Simulation summary

| compound | space group | system | theory | remark | solute–vacancy binding enthalpy at 0 K (positive when the pair is bound) [eV] |
|---|---|---|---|---|---|
| TiAlN2 | I41/amd | Pt migration by the vacancy mechanism, an ordered alloy, on N's site, paired with a vacancy of N | RPBE on r²SCAN geometries | not checked against measurements | 1.11 |
| NiAl (nickel monoaluminide) | Pm-3m, No. 221 | gold diffusion via vacancies, Al-site substitutional–vacancy pair, vacancy also on the Al site | r2SCAN | not checked against measurements | 0.34 |
| TiN (titanium nitride) | Fm-3m, No. 225 | cobalt diffusion via vacancies, N-site substitutional–vacancy pair, vacancy also on the N site | optB86b-vdW on r²SCAN geometries | not checked against measurements | 0.03 |
| TaSi2 | P6222 | Ru migration by the vacancy mechanism, on Ta's site, paired with a vacancy of Ta | optB86b-vdW on r²SCAN geometries | not checked against measurements | 0.29 |
| ZrN | Fm-3m | Ag migration by the vacancy mechanism, on Zr's site, paired with a vacancy of Zr | PBEsol on r²SCAN geometries | not checked against measurements | 0.01 |
| Ti5Si3 (pentatitanium trisilicide) | P63/mcm, No. 193 | zinc diffusion via vacancies, Ti-site substitutional–vacancy pair, vacancy also on the Ti site | RPBE on r²SCAN geometries | not checked against measurements | 0.29 |
| TaN (tantalum nitride) | P-6m2, No. 187 | tungsten diffusion via vacancies, Ta-site substitutional–vacancy pair, vacancy also on the Ta site | optB86b-vdW on r²SCAN geometries | not checked against measurements | 0.23 |
| TiSi2 (titanium disilicide) | Fddd, No. 70 | palladium diffusion via vacancies, substitutional on the Si site, paired with V_Si, lattice parameters a < b < c | r2SCAN | not checked against measurements | 0.79 |
| TaC | Fm-3m | Ge migration by the vacancy mechanism, on C's site, paired with a vacancy of C | optB86b-vdW on r²SCAN geometries | not checked against measurements | 0.04 |
| WSi2 (tungsten disilicide) | I4/mmm, No. 139 | cobalt diffusion via vacancies, Si-site substitutional–vacancy pair, vacancy also on the Si site | PBEsol on r²SCAN geometries | not checked against measurements; may not be converged with the cell's size; the lone guest isn't fully relaxed | -0.15 |
| Al3Sc (scandium trialuminide) | Pm-3m, No. 221 | copper diffusion via vacancies, Al-site substitutional–vacancy pair, vacancy also on the Al site | RPBE on r²SCAN geometries | not checked against measurements | -0.08 |
| NbN (niobium nitride) | P-6m2, No. 187 | tungsten diffusion via vacancies, Nb-site substitutional–vacancy pair, vacancy also on the Nb site | RPBE on r²SCAN geometries | not checked against measurements | 0.11 |
| Ti2N (dititanium nitride) | P42/mnm, No. 136 | cobalt diffusion via vacancies, Ti-site substitutional–vacancy pair, vacancy also on the Ti site | r2SCAN | not checked against measurements | 0.48 |
| RuTi | Pm-3m, No. 221 | molybdenum diffusion via vacancies, Ru-site substitutional–vacancy pair, vacancy also on the Ru site | PBEsol on r²SCAN geometries | not checked against measurements | -0.05 |
| WC (tungsten carbide) | P-6m2, No. 187 | lithium diffusion via vacancies, W-site substitutional–vacancy pair, vacancy also on the W site | RPBE on r²SCAN geometries | not checked against measurements | 0.52 |
| Ta2N (ditantalum nitride) | P-31m, No. 162 | lithium diffusion via vacancies, Ta-site substitutional–vacancy pair, vacancy also on the Ta site | RPBE on r²SCAN geometries | not checked against measurements | 0.23 |